Simulation summary

BaAu$_{8}$Zn$_{4}$ (I4/mmm) by r²SCAN -> field gradient Vzz (Ba) 0.56 ×10²¹ V/m², field gradient's asymmetry (Ba) 0.00, quadrupole coupling size (Ba) 3.19 MHz, highest NQR line (Ba) 1.60 MHz, field gradient Vzz (Zn) 3.31 ×10²¹ V/m², field gradient's asymmetry (Zn) 0.56
wadsleyite (Mg$_{2}$SiO$_{4}$) (Imma) by r²SCAN -> distance to the next valence band 0.07 eV
RhBi4 (P4/nbm) by r2SCAN+rVV10 -> reflectance (450 nm) 60 %, reflectance (550 nm) 58 %, reflectance (633 nm) 58 %, reflectance (650 nm) 57 %
Sr3CaBr8 (R-3m) by r2SCAN+rVV10 -> energy above hull 47 meV/atom, cohesive energy 4.00 eV/atom, density 3.72 g/cm³